formula, space group, system, functional, remark, result
hexagonal Ta2W3C5, P-6m2, -, GGA-PBEsol, -, E_f -0.25 eV atom⁻¹
cubic Ti2OsRu3Si2, Pn-3m, -, PET-OMAD-S (machine-learned potential), -, polycrystalline shear modulus in the Voigt-Reuss-Hill approximation 136.4 GPa; E_VRH 345.8 GPa; ω_max(Γ) of the simulation cell 456.4 1/cm; ΔH_mix relative to TiRu2Si (Fm-3m) and TiOs2Si (Fm-3m) 0.032 meV atom⁻¹; Poisson's ratio (Hill) 0.268; vL (polycrystal) 6.497 km s⁻¹
rhombohedral NpO2F2 (neptunyl fluoride), R-3m, "sheet, 3 monolayers", rVV10, -, cleavage energy 0.26 J/m2
cubic LaYInGa (110), F-43m, 10.5-Å-thick slab, GGA-PBEsol, -, DOS near EF (about ±0.2 eV) 0.733 states/eV per atom
hexagonal Ti4SiC2Sb (11-20), P-6m2, 7.8-Å-thick slab, r2SCAN+SOC, doubtful: it includes the strain energy of another functional's geometry, surface energy σ 1.90 J/m2
MgAg2Cu, I-4m2, -, GGA-PBEsol, -, stiffness matrix element C13 89.87 GPa; stiffness matrix element C33 132.9 GPa; stiffness matrix element C44 54.33 GPa; Poisson's ratio (Hill) 0.351
MnGaGe, P4/nmm, "Re substituting for Mn, 1 in 8", HSE, -, DOS near EF (about ±0.4 eV) 0.299 states/eV per atom; spin polarization P close to the Fermi level -20.13 %; net spin magnetisation per cell 24.07 Bohr magnetons; largest atomic spin magnetic moment 3.706 Bohr magnetons
4H-silicon carbide (10-10), P63mc, "hydrogen-terminated film, 5.3 Å thick", HSE, -, CBM depth below vacuum 1.46 eV
Pd4Ag, R-3m, "(10-11) surface, 7.1 Å film", GGA-PBEsol, -, work function Φ 5.00 eV
K5PdO2I, P4/mmm, "Ba substituting for K (14-fold site), 1 in 20", r2SCAN+SOC, -, energy of substitution -0.62 eV
monoclinic Cd6SeTe5, C2, -, GGA-PBEsol, -, lattice parameter a 7.670 Å; b lattice parameter 4.494 Å; c 20.31 Å
tetragonal Ti6CN2, P42/mnm, "As at the N position (As_N), 1 of 8 replaced", vdW-DF2, doubtful: it includes the strain energy of another functional's geometry, energy of substitution 4.55 eV
monoclinic Au3Cu7 (100), C2/m, 13.3-Å-thick slab, HSEsol, -, work function Φ 4.65 eV
Ba8Pd3Cu, R-3m, "Pt substituting for Pd, 1 in 6", HSE, -, DOS near EF (about ±0.4 eV) 0.650 states/eV per atom
2H-niobium disulfide, P63/mmc, "Y at the Nb position (Y_Nb), 1 of 8 replaced", DFT-LDA, "doubtful: the cells may differ in a second way, such as a distortion that only some of them made, so their differences needn't come from the stated change", DOS near EF (about ±0.4 eV) 0.614 states/eV per atom
cubic AgZn4In, F-43m, "Cd at the Zn position (Cd_Zn), 1 of 16 replaced", optPBE-vdW, doubtful, DOS near EF (about ±0.4 eV) 0.271 states/eV per atom